| Compound | Space group | Case | Method | Remark | Result |
|---|---|---|---|---|---|
| CuSrAsF | P4/nmm | (100) surface, 10.2 Å film | DFT-HSE06 | - | density of states within about 0.2 eV of the Fermi energy 0.152 states/eV per atom |
| AlAg2 | P4/nmm | (100) surface, 4.3 Å film | MS-PBEl | doubtful | density of states within about 0.2 eV of the Fermi energy 0.327 states/eV per atom |
| Mn3Pd7 | C2/m | - | DFT (LDA) | not the ground state | density of states within about 0.2 eV of the Fermi energy 0.752 states/eV per atom; spin polarization ratio near the Fermi energy 14.30 %; largest on-site spin moment 3.978 Bohr magnetons |
| CoFePI | Pmm2 | - | rev-vdW-DF2 | - | density of states within about 0.2 eV of the Fermi energy 0.588 states/eV per atom; Fermi velocity averaged over the Fermi surface 2.870 10⁵ m/s |